| Formula | Symmetry | Case | Theory | Defect formation energy [eV] |
|---|---|---|---|---|
| Yb | Fm-3m | neutral vacancy, 27-atom cell, from the pure elements | PBEsol | 1.21 |
| Ga4AlAs5 | I-4 | neutral interstitial Li, 30-atom cell, from the pure elements | PET-OMAD-S (machine-learned potential) | -0.55 |